Task: estimate the r2SCAN+rVV10 result for the (100) surface of orthorhombic In4Se3 (tetraindium triselenide) in Pnnm, no. 58 (In-terminated, with In and InSe beneath, from the bulk band edges).
Answer: electron affinity (EA) 3.93 eV

Q: What does HSE06 give for the orthorhombic SrCu2O3 (101) surface in Cmmm, no. 65 (SrCu2O3-terminated, with SrCu2O3 beneath, from the bulk band edges)?
A: The electron affinity (EA) is 1.81 eV.

Q: What does r2SCAN give for the orthorhombic Ag2FeGeSe4 (010) surface in Pmn2_1, no. 31 (Ag2Se2-terminated, with FeGeSe beneath, from the bulk band edges)?
A: The electron affinity (EA) is 4.56 eV.

Task: estimate the HSE06 result for the trigonal KNaThF6 (10-10) surface in P-3, no. 147 (terminated by half a plane of Na, with F beneath, from the bulk band edges).
Answer: electron affinity (EA) -0.30 eV

Task: estimate the HSE06 result for the epsilon-bismuth trioxide (100) surface in Pccn, no. 56 (Bi-terminated, with O beneath, from the bulk band edges).
Answer: electron affinity (EA) 2.23 eV

Task: estimate the HSE06 result for the orthorhombic Y2ZnS4 (121) surface in Pnma, no. 62 (terminated by half a plane of S, with S, half a plane of S and S beneath, from the bulk band edges).
Answer: electron affinity (EA) 3.66 eV

Q: What does HSE06 give for the orthorhombic SrCu2S2 (001) surface in Pnma, no. 62 (SrS-terminated, with Cu beneath, from the bulk band edges)?
A: The electron affinity (EA) is 1.59 eV.

Task: estimate the HSE06 result for the cubic AlCr5Se8 (100) surface in F-43m, no. 216 (terminated by half a plane of Cr, with 2 Se beneath, from the bulk band edges).
Answer: electron affinity (EA) 4.31 eV